Calculated properties

crystal  symmetry  theory  remark  result
tetragonal EuAg2GeSi  I4mm, No. 107  MS-PBEl  -  atomic volume 19.7 Å³ per atom
monoclinic Ni2AuAgPb4  P2/m, No. 10  PET-OMat-S (machine-learned potential)  without LO-TO splitting  highest Γ-point phonon frequency 194 cm^-1